Simulation summary

The reaction O-H* + RuO4 → O-RuO3(OH)* at a full inhibitor layer of pivalic acid (bound by tBuCOOH + OH* → C5H9O2* + H2O; 2.8 per nm²), less one molecule per cell, on amorphous SiO2 with 4.1×10¹⁴ OH/cm² (1.45 nm² cell, gas at 10 Pa) was studied in transition-state theory on r2SCAN+rVV10 (remark: not checked against measurements; one patch of a glass that a learned potential made; the slab has a lower form; with estimated vibrations), where its log10 of the forward prefactor in s⁻¹ at 250 °C, with the adsorbed state as the initial state equals 11.2 and its log10 of the forward rate constant from the adsorbed state (s⁻¹) at 250 °C equals -0.2.

Within transition-state theory on r2SCAN+rVV10, the reaction MoCl5 → MoCl4* + Cl* at a full inhibitor layer of butyl(dimethylamino)dimethylsilane (bound by SiMe2(nBu)(NMe2) + H* → SiC6H15* + C2H7N; 2.7 per nm²), less one molecule per cell, on amorphous Al2O3 with 7.2 OH per nm² (1.11 nm² cell, gas at 10 Pa) (remark: not checked against measurements; an unconfirmed saddle; one patch of a glass that a learned potential made; the reference layer relaxed to a lower form; the slab has a lower form; with estimated vibrations) is found to have a log10 of the forward prefactor in s⁻¹ at 400 °C, with the adsorbed state as the initial state of 12.3 and a log10 of the forward rate constant from the adsorbed state (s⁻¹) at 400 °C of 2.8.